| crystal | system | functional | remark | Bader atomic charge q(Mo) in the electronic ground state [e] | QTAIM charge of Mo in the presence of the core hole, including the hole's charge [e] | full span of initial-state Mo 3d5/2 XPS shifts within the set of like atoms (highest − lowest) [eV] |
|---|---|---|---|---|---|---|
| pristine molybdenum (110) substrate | surface Mo atom (bonded to 10 Mo, and to In of the adsorbate; level with the adsorbate-free surface's top heavy atom; one of 3 alike) beside reacted InCl3 (split into In (on Mo) and 3 × Cl (on Mo)), at a coverage of 0.89/nm² | r2SCAN on r2SCAN+rVV10 geometries | other products may be lower | -0.09 | -0.54 | 0.16 |